PBEsol on r2SCAN geometries predicts that one impact of a neutral 50 eV Ar atom on Mo(110)-(2×1)-O, 0.5 ML O in threefold hollow sites (incident at 30° from the normal, on a line that passes 0.18 Å from Mo at the top and 1.82 Å from O 1.1 Å above the top, slab at 0 K) (remark: not checked against measurements; one trajectory, not a mean) has a post-impact energy of the relaxed slab and all species leaving it, kinetic energy excluded, with respect to the original slab and the isolated projectile of 0.34 eV.
PBEsol ΔSCF on r2SCAN+rVV10 geometries gives a surface Hf atom (bonded to 7 O, and to Br of the adsorbate; 2.2 Å below the adsorbate-free surface's top heavy atom; one of 2 alike) beside intact adsorbed SiBr4 on hydroxylated monoclinic HfO2(-111), with 2.3 terminal OH and 2.3 bridging OH per nm² (coverage 0.76 per nm²) (remark: its lab check passed, but had no case like this; partly dissociated, with a bond stretched by over 18%; at best metastable, as a reacted form is lower; less sure for a transition metal in a compound) a XPS chemical shift of Hf 4f7/2 from the substrate component of 0.12 eV.
ωB97M-V//r2SCAN+rVV10 gives the reaction O-BH2* + O3 → O-BH(OOOH)* (oxidant's insertion; following O-H* + BH3 → O-BH2* + H2; the grafted B is bonded to one O of the surface) on α-cristobalite SiO2(101) surface with a single-silanol density of 4.9 nm⁻² (1.63 nm² cell) (remark: not checked against measurements) a binding energy before reaction (negative if bound) of -0.26 eV and a reaction energy relative to the separated reactants of -4.51 eV.
ωB97M-V//ωB97X-D3(BJ) predicts that the reactant complex of the gas-phase reaction Hf(CH3O)(MeCp)2(CH3) + Si(O)(OSiH3)2 → Hf(OSi(OCH3)(OSiH3)2)(MeCp)2(CH3) (singlet; second reactant: a molecular model of a silanone, which is an Si=O; surface modeled: silica) (remark: not checked against measurements) has a relative enthalpy at 298 K (vs. separated reactants) of -194.7 kJ mol⁻¹.
r2SCAN with a full core hole gives an O atom (neighbours In at 2.11 Å (which has 5 O), In at 2.12 Å (5 O), In at 2.23 Å (6 O), In at 2.27 Å (6 O); 3.8 Å from the defect) at an O vacancy (charge +2; the missing O was bonded to 3 In; nearest metals In at 1.9 Å, In at 2.1 Å, In at 3.0 Å, In at 3.6 Å and In at 3.7 Å) in a-InZnO (In:Zn = 5:1) (1 eV broadening, energy scale calibrated to ZnO's measured peak) (remark: not checked against measurements; a learned potential made the glass; includes a lasting rearrangement of the glass) a X-ray absorption cross-section σ at O K-edge peak 1 of 3 of 1.07 Mb, a maximum cross-section σ_max of O K-edge absorption peak 2 of 3 of 0.73 Mb and a σ_peak (O K-edge XAS, peak 3 of 3) of 0.43 Mb.
PBEsol on rescaled r2SCAN geometries predicts that a freestanding 1.11-nm-thick (001)-oriented thin film of NiSi (Pnma, No. 62) (16 atomic layers, both faces Si-terminated and cut 0.59 Å above the next Ni layer, with 5.9 H atoms/nm² adsorbed in an ordered layer on the top face, 300 K, current along [010]) (remark: not checked against measurements) has a conductance per unit width in the ballistic limit of 7.91 G₀/nm, a specific ballistic conductance G_b/A of 0.551 ×10¹⁵ S/m², a (G_bal/A)/(G_bal/A)_bulk of 0.955, a (σ/τ)/(σ/τ)_bulk at equal constant τ of 0.732 and a ballistic conductance normalised by that of the bare film for the same transport direction of 1.00.
r2SCAN+rVV10 gives the band of the O-H stretch of hydrogen-bonded OH bonded to Si (2 modes per cell) at the reacting site after the step O-H* + MoO2Cl2 → O-MoO2Cl* + HCl on Si(111) with a full monolayer of OH groups in on-top sites (1.2 nm² cell) (remark: not checked against measurements; an idealized termination; the product may have lower forms) an infrared intensity I_⊥ (per cell, field perpendicular to the surface plane) of 100 km/mol.
r2SCAN gives Ge on Si's site next to N on C's site in 4H-SiC (P63mc) (4H polytype, charge +1, on the Si site with 4 C at 1.89 to 1.90 Å and the C site with 4 Si at 1.88 to 1.90 Å, atom: N with 3 Si at 1.88 to 1.89 Å and 1 Ge at 2.03 Å, part of the defect) a ground-state q_Bader(N) of -2.15 e.
CCSD(T)//ωB97X-D3(BJ) gives the gas-phase dissociative electron attachment e⁻ + TaMeCl4 → TaMeCl3 + Cl⁻ (remark: not checked against measurements) a minimum energy thermochemically required for the reaction at 0 K of 0.32 eV.
B3LYP-D4/C-PCM with no outer waters predicts that [Ce(C3H2O4)(OH)(H2O)4]⁺ in aqueous solution (distorted pentagonal bipyramidal, singlet, ligand bound by 2 carboxyl O; ligand, in any protonation state: malonate) has an O-H bond distance (most positive H) of 0.972 Å, a vibrational zero-point energy of 419.5 kJ mol⁻¹ and a number of atoms coordinated to Ce of 7.
PW6B95-D3(BJ)//ωB97X-D3(BJ) gives the abstraction reaction Al(CH3)2Cl + Br → Al(CH2)(CH3)Cl + HBr in the gas phase (remark: the same calculation in ωB97M-V missed its lab check on activation energies; the saddle lies below the separated products) a ΔH‡(298 K) relative to separated reactants on the doublet surface of 29.4 kJ mol⁻¹.
r2SCAN predicts that the Zr-Mg pair (Zr_Al–Mg_Al) in α-Al2O3 (in its lowest form at each charge) (remark: not checked against measurements) has a relaxation volume ΔV_rel of the 0 charge state of 14.4 Å³, a formation energy sensitivity to equibiaxial tensile strain in the (001) plane for the defect with charge 0, ∂E_form/∂ε of -397 meV/%, a strain sensitivity of the defect formation energy under [100] uniaxial tensile stress, signed minimum over orientations (q = 0) of -150 meV/% and a maximum ∂E_form/∂ε over orientations, uniaxial tension along [100] with lateral relaxation, charge state 0 of -129 meV/%.
r2SCAN gives (V_O + H) near the interface of amorphous SiO2 with overlying orthorhombic Hf0.5Zr0.5O2(100) (3.0 Å into the orthorhombic Hf0.5Zr0.5O2 from interface 1) (remark: one site in one model; a nearby site is lower; a lower state of another sort isn't counted; not checked against measurements) a binding energy (positive if bound) relative to a free H atom (Fermi level at mid-gap of orthorhombic Hf0.5Zr0.5O2) of 2.62 eV.
LAK ΔSCF on r2SCAN geometries gives a Ga atom (neighbours O at 1.81, 1.81 and 1.84 Å; H at 1.57 Å; nearest metal Ga at 3.01 Å; 1.57 Å from the defect) at interstitial H (charge -1; as H on metal; nearest metals Ga at 1.6 Å, Ga at 1.8 Å, Zn at 2.8 Å, Ga at 3.1 Å and In at 3.2 Å) in amorphous In-Ga-Zn-O (In:Ga:Zn = 1:4:1) (remark: not checked against measurements; a learned potential made the glass; usually not the lowest form at this charge; without the cell's charged background, about 0.2 eV higher per unit of positive charge) a Ga 2p BE shift vs. mean Ga BE of the defect-free film of -0.39 eV.
HSE06 predicts that the Ga-Cu pair (Ga_As–Cu_Ga) in cubic GaAs (in its lowest form at each charge) has a formation energy relative to the unstrained crystal at -1.5% hydrostatic volume strain, charge -2, Fermi energy at the valence band edge of 11 meV, a formation energy relative to the unstrained crystal at +1.5% hydrostatic volume strain, charge -2, Fermi energy at the valence band edge of -20 meV, a strain-induced change in formation energy of the defect in charge state -2 with the Fermi level at the valence band maximum, most favourable orientation, (001) biaxial strain of -2% of -189 meV, a strain-induced change in formation energy of the defect in charge state -2 with the Fermi level at the valence band maximum, most favourable orientation, (001) biaxial strain of +2% of -337 meV, a change in defect formation energy at -1% strain under uniaxial stress along [110] for charge state -2, most favorable orientation, Fermi level at the VBM of -166 meV and a change in defect formation energy at +1% strain under uniaxial stress along [110] for charge state -2, most favorable orientation, Fermi level at the VBM of -116 meV.
HSE06 on r2SCAN geometries predicts that an O atom (bonded to 4 Zn; 2.69 Å from the defect) at an O vacancy holding one H (charge +1; as H on metal; the missing O was bonded to 5 Zn; nearest metals Zn at 2.1 Å, Zn at 2.1 Å, Zn at 2.4 Å, Zn at 2.4 Å and Zn at 2.8 Å) in amorphous Ga-Zn oxide (Ga:Zn = 1:5) (remark: such values missed their lab check; a learned potential made the glass) has a C_Q(¹⁷O) of -3.19 MHz.
LC-ωPBE-D3(BJ)/SMD//B3LYP-D4 predicts that the aqueous cleavage of the Si-N bond of Si(OSiH3)2(NH2)-NHSiH3 (a cluster model of silicon oxynitride) by HO2⁻ (keeping its O-O bond) (3 further explicit waters, etchant at 1 mol/L, associative path) (remark: this method missed its lab check; probably overstates the barrier, as another protonated group would leave first; ωB97M-V's Si-N barriers are far below those from measured etch rates) has a ΔG‡(25 °C, largest rise from reactants or any earlier minimum, incl. off-path) of 44.7 kJ mol⁻¹ and a base-10 logarithm of the per-bond Eyring rate in s⁻¹ at 25 °C and an etchant concentration of 1 mol L⁻¹ of 5.0.
r2SCAN on r2SCAN+rVV10 geometries predicts that one N2 molecule in glassy Ga2O3 (at one cell's bottleneck, in a ring of 5 Ga and 5 O atoms, centred 1.68 Å from the nearest atom of the undisturbed glass, closest contact N to O 2.17 Å) (remark: not checked against measurements; a learned potential made the glass; for the intact gas, which may also react with the glass; a lower path may be missing) has an activation energy for permeation, from the gas phase to the top of the easiest path through the glass of 4.70 eV and a diffusion energy barrier ΔE_diff (top of the easiest pathway through the glass, with the lowest-energy site as zero) of 3.55 eV.
HSE06 gives the H-S pair (H_i–S_P) in zincblende InP (F-43m, No. 216) (in its lowest form at each charge) (remark: the pair may not be bound) a relaxation volume for q = +2, E_F at the VBM of 18.3 Å³, a defect relaxation volume in charge state +2 at E_F = E_CBM of 46.7 Å³, a lowest (most negative or least positive) strain derivative of the formation energy among defect orientations, (001) biaxial tension, charge state +2, Fermi level at the valence band maximum of -75 meV/%, an upper bound over defect orientations of the formation energy change per unit tensile biaxial strain in the (001) plane, charge +2, Fermi level at VBM of -73 meV/%, a minimum ∂E_form/∂ε over orientations, uniaxial tension along [110] with lateral relaxation, charge state +2, Fermi level at E_v of -48 meV/% and a max ∂E_form/∂ε for [110] uniaxial stress, tension positive, maximum taken over orientations, charge state q = +2, ε_F = VBM of -24 meV/%.
r2SCAN+rVV10 gives the reaction Si-O + CH3OH → Si-OCH3 + H-O of one molecule with one Si-O bond in a-SiO2 with OH:Si = 1:6 (Si36O75H6 cell) (at one 1.63 Å bond picked for a low transition state, with the attacked Si bonded to 4 O, and the leaving O to 2 Si at an angle of 136° to the bond) (remark: not checked against measurements; the glass is a bond-switching model; other bonds change too) a reactant complex energy with respect to the isolated molecule and the empty glass of -0.29 eV.
r2SCAN gives an O atom (bonded to 3 In and 1 Ga; 3.16 Å from the defect) at an O vacancy (charge +2; the missing O was bonded to 2 In and 1 Ga; nearest metals In at 2.3 Å, In at 2.4 Å, Ga at 3.3 Å, In at 3.4 Å and In at 3.6 Å) in amorphous In-Ga oxide (In:Ga = 1:1) (remark: not checked against measurements; a learned potential made the glass; without the cell's charged background, about 0.2 eV higher per unit of positive charge; with the core hole its sign may differ) a ΔE_B(O 1s, initial state) with respect to the pristine-film O average of 0.65 eV and an initial-state ΔBE(O 1s) vs. the same atom without the defect of 0.02 eV.
PW6B95-D3(BJ)//ωB97X-D3(BJ) predicts that the gas-phase reaction CoCp(CO)2 + SiH(OSiH3)3 → CoH(CO)2 + Si(OSiH3)3(cyclo[CHCHCHCHCH]) (second reactant: a molecular model of a hydride; surface modeled: silica) (remark: not checked against measurements; spin-contaminated) has an enthalpy barrier at 298 K with respect to the free reactants on the singlet potential energy surface of 192.5 kJ mol⁻¹.
binary-encounter-Bethe (BEB) theory on G0W0 levels//ωB97X-D3(BJ) gives gaseous SiF2BrI (name: bromodifluoroiodosilane) (remark: not checked against measurements) an incident electron energy at maximum ionization cross section of 72 eV.
ωB97X-D3(BJ) predicts that the gas-phase addition Nb((CH3)3CN)(N(CH3)2)3 + CH3OH → Nb((CH3)3CNH)(N(CH3)2)3(CH3O) has an internuclear distance R(H-O) of the ruptured bond in the reaction product of 3.71 Å, a residual H···O Mayer bond order in the product after cleavage of that bond of 0.00, a r_Nb–O (new bond, product geometry) of 1.92 Å, a MBO of the newly formed Nb–O bond in the product of 0.82, a r_H–N (new bond, product geometry) of 1.01 Å and a MBO of the newly formed H–N bond in the product of 0.92.